DFT results

Q: What does DD-r2SCAN give for an O interstitial in monoclinic HfO2 in P2_1/c (N↑ − N↓ equivalent to 1 μB at q = +1 and 0 μB at q = 0) (remark: one vibration describes it poorly; from an extrapolated curve; such values missed their lab check)?
A: The mean number of phonons emitted (Huang–Rhys factor) on relaxing in charge state +1 from the charge 0 geometry is 49.

Task: estimate the HISS result for C on Si's site next to interstitial H in β-Si3N4 in P63/m (net spin 0 μB at charge -1 and 1 μB at charge -2) (remark: it has rearranged away from the named sites; one charge is never the lowest (negative U); one vibration describes it poorly; such values missed their lab check).
Answer: mean number of phonons emitted (Huang–Rhys factor) on relaxing in charge state -1 from the charge -2 geometry 22, effective phonon energy at charge -1, -1/-2 configuration coordinate 94 meV, effective phonon energy at charge -2, -1/-2 configuration coordinate 49 meV and PL FWHM (0 K, hole capture, initial charge -2) 0.53 eV

Q: What does DFT (r2SCAN) give for a Si interstitial in α-quartz SiO2 (total magnetic moment 0 μB for q = +4 and 1 μB for q = +3, metastable configuration at q = +4) (remark: a lower electronic state was found; one charge is never the lowest (negative U); an unsure charge correction; one vibration describes it poorly; such values missed their lab check)?
A: The mean number of phonons emitted (Huang–Rhys factor) on relaxing in charge state +4 from the charge +3 geometry is 80, the effective phonon energy at charge +4, +4/+3 configuration coordinate is 32 meV, the mean number of phonons emitted (Huang–Rhys factor) on relaxing in charge state +3 from the charge +4 geometry is 120, the effective phonon energy at charge +3, +4/+3 configuration coordinate is 19 meV and the emission linewidth at 0 K for electron capture by the +4 charge state is 0.51 eV.

Q: What does DFT (r2SCAN) give for the Ru interstitial in alpha-Al2O3 (N↑ − N↓ equivalent to 2 μB at q = 0 and 1 μB at q = -1) (remark: the spin is unsure; a lower electronic state was found; one charge is never the lowest (negative U); one vibration describes it poorly; such values missed their lab check)?
A: The mean number of phonons emitted (Huang–Rhys factor) on relaxing in charge state 0 from the charge -1 geometry is 83, the effective phonon energy at charge 0, 0/-1 configuration coordinate is 24 meV, the effective phonon energy at charge -1, 0/-1 configuration coordinate is 28 meV and the PL FWHM (0 K, hole capture, initial charge -1) is 0.56 eV.

Task: estimate the HISS result for interstitial Au in diamond cubic Si in Fd-3m (net spin 0 μB at charge +1 and 1 μB at charge 0) (remark: one charge is never the lowest (negative U); one vibration describes it poorly; from an extrapolated curve; such values missed their lab check).
Answer: mean number of phonons emitted (Huang–Rhys factor) on relaxing in charge state 0 from the charge +1 geometry 21

Q: What does hybrid DFT (HSE06) give for a Sn atom occupying an Al lattice site in wurtzite AlN (N↑ − N↓ equivalent to 1 μB at q = 0 and 0 μB at q = -1) (remark: one charge is never the lowest (negative U); one vibration describes it poorly; such values missed their lab check)?
A: The mean number of phonons emitted (Huang–Rhys factor) on relaxing in charge state 0 from the charge -1 geometry is 33, the effective phonon energy at charge 0, 0/-1 configuration coordinate is 34 meV, the mean number of phonons emitted (Huang–Rhys factor) on relaxing in charge state -1 from the charge 0 geometry is 25, the effective phonon energy at charge -1, 0/-1 configuration coordinate is 49 meV and the PL FWHM (0 K, hole capture, initial charge -1) is 0.51 eV.

Q: What does HISS give for S on O's site in InGaZnO4 in P2/m (with its cations ordered, on the O site with 2 Ga + 2 Zn neighbours at a mean 2.03 Å, net spin 0 μB at charge +2 and 1 μB at charge +1, in a metastable form at charge +2) (remark: one charge is never the lowest (negative U); a lower electronic state was found; one vibration describes it poorly; such values missed their lab check)?
A: The mean number of phonons emitted (Huang–Rhys factor) on relaxing in charge state +2 from the charge +1 geometry is 54, the effective phonon energy at charge +2, +2/+1 configuration coordinate is 41 meV and the effective phonon energy at charge +1, +2/+1 configuration coordinate is 24 meV.

Q: What does HISS give for a Nb atom occupying a Si lattice site in zinc-blende SiGe in F-43m (chemically ordered alloy, total spin moment of 0 μ_B in the +1 charge state and 1 μ_B in the 0 charge state) (remark: one vibration describes it poorly; one charge would lose its carrier to a band; such values missed their lab check)?
A: The mean number of phonons emitted (Huang–Rhys factor) on relaxing in charge state +1 from the charge 0 geometry is 1.9, the effective phonon energy at charge +1, +1/0 configuration coordinate is 13 meV, the mean number of phonons emitted (Huang–Rhys factor) on relaxing in charge state 0 from the charge +1 geometry is 46, the effective phonon energy at charge 0, +1/0 configuration coordinate is 13 meV and the emission linewidth at 0 K for electron capture by the +1 charge state is 0.06 eV.

Task: estimate the HISS result for a S atom occupying an O lattice site in bixbyite In2O3 (total magnetic moment 0 μB for q = +4 and 1 μB for q = +3, metastable configuration at q = +4) (remark: the same atoms are lower as another defect; a lower electronic state was found; one charge is never the lowest (negative U); one vibration describes it poorly; from an extrapolated curve; such values missed their lab check).
Answer: mean number of phonons emitted (Huang–Rhys factor) on relaxing in charge state +3 from the charge +4 geometry 120

Task: estimate the HISS result for interstitial Ga in wurtzite GaN in P63mc (net spin 1 μB at charge +2 and 0 μB at charge +1) (remark: one vibration describes it poorly; such values missed their lab check).
Answer: mean number of phonons emitted (Huang–Rhys factor) on relaxing in charge state +2 from the charge +1 geometry 47, effective phonon energy at charge +2, +2/+1 configuration coordinate 20 meV, mean number of phonons emitted (Huang–Rhys factor) on relaxing in charge state +1 from the charge +2 geometry 48, effective phonon energy at charge +1, +2/+1 configuration coordinate 22 meV, emission linewidth at 0 K for electron capture by the +2 charge state 0.29 eV and PL FWHM (0 K, hole capture, initial charge +1) 0.37 eV

Task: estimate the DD-r2SCAN result for the Co interstitial in 4H-SiC (total magnetic moment 2 μB for q = +1 and 1 μB for q = 0, metastable configuration at q = 0) (remark: one charge is never the lowest (negative U); one vibration describes it poorly; such values missed their lab check).
Answer: mean number of phonons emitted (Huang–Rhys factor) on relaxing in charge state +1 from the charge 0 geometry 42, effective phonon energy at charge +1, +1/0 configuration coordinate 25 meV, effective phonon energy at charge 0, +1/0 configuration coordinate 23 meV and PL FWHM (0 K, hole capture, initial charge 0) 0.30 eV

Q: What does hybrid DFT (HSE06) give for interstitial Ge in diamond-cubic Ge in Fd-3m (net spin 0 μB at charge +2 and 1 μB at charge +1) (remark: one charge is never the lowest (negative U); one vibration describes it poorly; such values missed their lab check)?
A: The mean number of phonons emitted (Huang–Rhys factor) on relaxing in charge state +2 from the charge +1 geometry is 62, the effective phonon energy at charge +2, +2/+1 configuration coordinate is 17 meV and the effective phonon energy at charge +1, +2/+1 configuration coordinate is 10 meV.